HSE06 on r²SCAN geometries run on amorphous InGaZnO₄ quenched at 270 K/ps, O atom (bonded to 2 In, 1 Ga and 1 Zn; 3.96 Å from the defect) at an O vacancy (charge +2; the missing O was bonded to 2 In and 1 Ga; nearest metals Ga at 2.1 Å, In at 2.4 Å, In at 2.8 Å, Ga at 3.5 Å and In at 3.8 Å) (remark: such values missed their lab check; a learned potential made the glass; includes a lasting rearrangement of the glass) finished: C_Q(¹⁷O) = 1.19 MHz